## triclinic Pt$_2$I$_3$Br$_2$Cl in P1
DFT-PBEsol results
remark: doubtful: the gap is so narrow that the bands may be inverted
m$_e$*: 0.46 m_0

## tetragonal intermetallic Hf$_4$RhAu in P4/mmm, Ti substitutional on Hf (13-fold site), 1 out of 16
hybrid DFT (HSE06) results
mean density of states in a window of roughly ±0.4 eV centred on E$_F$: 0.424 states/eV per atom

## SrCa5Zn6 in Cmmm, (010) surface, 7.8 Å film
BEEF-vdW results
mean density of states in a window of roughly ±0.2 eV centred on E$_F$: 0.932 states/eV per atom

## tetragonal MgBaAsH in P4/nmm, (100)-oriented surface, 11.0 Å slab
hybrid DFT (HSE06) results
surface energy per unit area: 0.78 J m-2

## RhSbSe in P213, Sn substituting for Sb, 1 in 16
DFT-PBEsol results
remark: doubtful
substitutional energy: 0.59 eV

## Ca4Zr3TaN8 in R-3m
BEEF-vdW results
mean density of states in a window of roughly ±0.4 eV centred on E$_F$: 0.136 states/eV per atom

## monoclinic indium gallium aluminum nitride InGa$_4$Al$_3$N$_8$ in Cm, neutral Al vacancy (site 2 of 3), 32 atoms per supercell
hybrid DFT (HSE06) results
average outward breathing displacement of the defect's nearest neighbours: 0.290 Å
maximum atomic displacement in the host lattice: 0.368 Å

## monoclinic SnTiSe$_2$Te$_2$ in P2/m
HSE06+D3(BJ) results
mean density of states in a window of roughly ±0.2 eV centred on E$_F$: 0.231 states/eV per atom

## tetragonal intermetallic CoFePd$_3$Ni$_3$ in P4mm
LAK results
mean density of states in a window of roughly ±0.4 eV centred on E$_F$: 1.007 states/eV per atom
spin polarisation in the vicinity of the Fermi level: -73.98 %
maximum atom-resolved spin moment: 3.447 μ_B

## monoclinic intermetallic Fe$_5$Rh in C2/m, (100)-oriented surface, 12.9 Å slab
DFT-PBEsol results
mean density of states in a window of roughly ±0.2 eV centred on E$_F$: 1.017 states/eV per atom
spin polarisation in the vicinity of the Fermi level: -17.10 %
maximum atom-resolved spin moment: 2.960 μ_B

## hexagonal intermetallic TiNi$_2$ in P6$_3$/mmc, (10$\bar{1}$0)-oriented surface, 8.1 Å slab
DFT (r2SCAN) results
surface energy per unit area: 2.37 J m-2

## Ag4Ga4Se3S5 in P1
SevenNet-0 (machine-learned potential) results
bulk modulus B$_0$: 51 GPa

## orthorhombic cesium rubidium palladium selenide CsRbPdSe$_2$ in Imm2
hybrid DFT (HSE06) results
formation energy from the elements: -1.03 eV/atom

## La4Zn8In3Ga in Fmm2
SevenNet-0 (machine-learned potential) results
transverse sound velocity v$_t$ of the polycrystalline aggregate: 1.114 km s⁻¹
θ$_D$ from elastic constants: 134.2 K

## monoclinic palladium platinum nickel germanide Pd$_3$Pt$_2$NiGe$_3$ in Pm, Ir substitutional on Pt (4-fold site), 1 out of 8
DFT (r2SCAN) results
a-axis length: 6.449 Å
cell length b: 3.614 Å
lattice parameter c: 6.526 Å
mean distance between the dopant and its 4 nearest neighbours: 2.436 Å
relative change in volume per atom: -0.087 %

## MgRhSi2 in Cmcm, (010) surface, 17.9 Å film
DFT (r2SCAN) results
surface energy per unit area: 1.20 J m-2

## rhombohedral cesium scandium sulfide CsScS$_2$ in R3m
DFT (r2SCAN) results
a-axis length: 3.870 Å
lattice parameter c: 24.05 Å

## trigonal intermetallic Ir$_2$Co$_3$Ag in P3m1, (11$\bar{2}$0)-oriented surface, 6.6 Å slab
DFT (r2SCAN) results
total magnetic moment per atom: 1.22 μ_B/atom

## rhombohedral indium bismuth sulfide In$_3$Bi$_3$S$_8$ in R$\bar{3}$m, Zn substitutional on In (6-fold site), 1 out of 6
PET-OMAD-S (machine-learned potential) results
substitutional energy: -0.02 eV

## rhombohedral AlGa$_3$As$_3$Sb in R3m
mBEEF results
remark: doubtful: it includes the strain energy of another functional's geometry
formation energy from the elements: -0.39 eV/atom

## lead tin sulfide Pb$_2$SnS$_3$, slab cut parallel to the (100) plane, ~8 Å slab cut parallel to {110} of the cubic parent structure, with Hg occupying the outermost Pb sites
vdW-DF3-opt1 results
electron affinity χ: 4.94 eV

## rhombohedral zirconium zinc oxide Zr$_8$ZnO$_9$ in R3, widely separated impurity pair
r2SCAN+SOC results
mean density of states in a window of roughly ±0.4 eV centred on E$_F$: 0.364 states/eV per atom

## orthorhombic intermetallic Ti$_2$TaRuAl$_4$ in Pmm2, neutral Al vacancy (site 1 of 4), 32 atoms per supercell
DFT (r2SCAN) results
mean density of states in a window of roughly ±0.4 eV centred on E$_F$: 0.645 states/eV per atom

## monoclinic zirconium tin telluride ZrSnTe$_4$ in P2/m, ultrathin sheet, 2L
r2SCAN+D3(BJ)-ATM results
remark: doubtful: the cells may differ in a second way, such as a distortion that only some of them made, so their differences needn't come from the stated change
mean density of states in a window of roughly ±0.2 eV centred on E$_F$: 0.259 states/eV per atom